Zn5Ga16Sn3Sb24 (P2), (10-1) surface; r2SCAN; surface energy: 0.64 J/m²
Mg2CdTe3 (Cmc21); HSE06; calculated least direct gap: 2.77 eV; calculated band gap with spin-orbit coupling: 2.48 eV
Ta3Be2Si(2 3 0) surface (Pnma); r2SCAN; work function: 4.77 eV
Tl4Hf3O12 (P-1), (111) surface; r2SCAN; ionization potential: 6.88 eV
TbScFe2Si4(0 0 1) surface (P21/m), nonmagnetic calculation; r2SCAN; surface energy: 1.67 J/m²
Nb4KrF22 (P-1); r²SCAN+rVV10; shear modulus: 8 GPa; Young's modulus: 19 GPa
ordered CaGa1.875Al0.125O4 (Pm); r2SCAN; bulk modulus: 191 GPa
Sc2TiN3 (P4/nmm); LAK; energy of formation: -1.95 eV per atom
LiBaLaWO6 (Pc), ion: O, by: vacancy, directions: 1; a learned potential (on structures that it relaxed and DFT didn't); migration barrier for O by vacancies along the easiest path, by a learned potential: 1.33 eV
Ca7SnTe8F48 (R3m); r²SCAN0; volume: 19.2 Å³ per atom
Li2GeSe3 (Cmc21); the study of doping limits (r²SCAN, against HSE06's band edges); p-type doping limit above the valence-band top: 0.39 eV; n-type doping limit below the conduction-band bottom: 0.49 eV; lower doping limit: 0.39 eV
W2Re (C2/m), (11-2) surface; r2SCAN; surface energy: 3.43 J/m²
MnSc2Mo2O12 (Pbcn); r2SCAN; bulk modulus: 24 GPa
Mo13Sn2 (I4/mmm); r2SCAN; volume: 17.0 Å³ per atom
SrThBi2 (R-3m); r²SCAN+rVV10 (remark: without spin-orbit coupling); calculated band gap: 0.26 eV
Ba5Sc2Hf2O11F2 (I4/mmm); r2SCAN; bulk modulus: 123 GPa
La2Ti3O9 (P-3c1); HSE06; calculated least direct gap: 3.65 eV
Cs2GaTaSe3S2 (C2); r²SCAN+rVV10; volume: 30.9 Å³ per atom
Ga3BN4 (Cm); r2SCAN; volume: 9.9 Å³ per atom
ZrSb (Cmcm); r2SCAN (remark: the magnetic order is undecided); largest atomic moment: 0.29 μB; magnetisation: 0.11 T; size of the spin polarisation at Fermi level: 41 %; lead of parallel spins over the best other order: 2 meV per magnetic atom
Zn16Ge15BiSb31Po (P1); HSEsol; density: 5.80 g/cm³; energy above competing phases: 41 meV/atom
perovskite YTiO3 (Pnma), (010) surface; r2SCAN (remark: on (010), C next to Ti and Y, H to O); energy of CH4's fragments side by side in r2SCAN: 0.26 eV
VSb2I2 (R-3m); HSE06; calculated least direct gap: 0.77 eV
Cs3P7 (P41); r2SCAN; bulk modulus: 12 GPa
K8FeSb7S16 (C2); HSE06; calculated least direct gap: 1.93 eV; calculated band gap with spin-orbit coupling: 1.92 eV
Ni6GeSi2(30-32) surface (P-62m), nonmagnetic calculation; r2SCAN; surface energy: 1.84 J/m²
Ag2BiCuAl4O12 (Pmmm); r2SCAN; bulk modulus: 219 GPa
BaLa12Mn3Al4S28(10-11) surface (P3); r2SCAN; surface energy: 0.54 J/m²
NaGeSi2As3(1 0 1) surface (Pnma); r²SCAN+rVV10; ionization potential: 4.86 eV
Zr3Co4Ge2Si2 (Immm); r2SCAN; net moment: 0.00 μB per atom
NaMgScMoO6 (C2); r2SCAN; volume: 13.6 Å³ per atom
Tl2GaCl9(0 1 0) surface (C2221); band alignment in G0W0 (on r²SCAN's bands); ionisation energy by G0W0: 10.45 eV; electron affinity by G0W0: 6.68 eV